First-principles data

## InGaCdO4 (space group #160)
DFT (PBE) results
remark: doubtful
static relative permittivity: 13